tetragonal BaO2(110) on monoclinic Ag2ZnSiO4(010) / r²SCAN+rVV10 / ideal work of separation 0.93 J/m^2 / minimum atom–atom distance between film and substrate 2.00 Å / potential step due to the interface dipole -1.86 eV